DFT results

excess sulfur atom in a-Ti37Al27C36, in one cell, at the most stable site, with nearby atoms Al 2.32, Ti 2.34, Ti 2.40, Ti 2.52, Ti 2.59 Å away / DFT-r2SCAN (remark: a most stable site has a host atom moved to another place, and a lower one may have been missed; a learned potential made the glass) / vibrational frequency of S in the fixed host (lowest of three modes) 217 cm⁻¹ / vibrational frequency of S in the fixed host (middle of three modes) 322 cm⁻¹ / vibrational frequency of S in the fixed host (highest of three modes) 372 cm⁻¹
atomic S on the stepped Mo(321) surface, 1.8 S atoms/nm², most stable site / rev-vdW-DF2 / vibrational frequency of S in the fixed host (lowest of three modes) 150 cm⁻¹ / vibrational frequency of S in the fixed host (middle of three modes) 243 cm⁻¹ / vibrational frequency of S in the fixed host (highest of three modes) 273 cm⁻¹